With r2SCAN+rVV10, we obtain for the reaction O-H* + GaCl3 → O-GaCl2* + HCl at a full inhibitor layer of (dimethylamino)trimethylsilane (bound by SiMe3(NMe2) + H* → SiC3H9* + C2H7N; 2.5 per nm²) on amorphous HfO2 with 6.7 OH per nm² (1.19 nm² cell) (remark: not checked against measurements; one patch of a glass that a learned potential made) a reaction energy to the fully separated products, referenced to the separated reactants of -0.57 eV.

Calculations on the reaction [C5H7N2]* + Ru(tmm)(CO)3 → [C5H7N2]Ru(tmm)(CO)2* + CO (Ru(tmm)(CO)3 = tricarbonyl(trimethylenemethane)ruthenium) at a full inhibitor layer of 1,3-dimethylimidazol-2-ylidene (bound by IMe → C5H7N2* + ½ H2; 3.4 per nm²) on bare TiN(100) (1.78 nm² cell) with optB88-vdW//r2SCAN+rVV10 (remark: not checked against measurements; from a constrained structure, not a true saddle; its electronic state is in doubt) yield an activation energy from the adsorbed state of 4.12 eV.